Simulation summary

[rev-vdW-DF2] TiI4 adsorbed on Al-terminated Al3Ti(110) precovered with 17.1 Al per nm², 1.4 nm² cell (remark: an adsorbed state may be short-lived; it may split as it lands): minimum adsorbate–surface Ti–Al distance = 2.72 angstrom, minimum adsorbate–surface I–Al distance = 2.67 angstrom, longest intra-adsorbate Ti-I bond length = 3.13 angstrom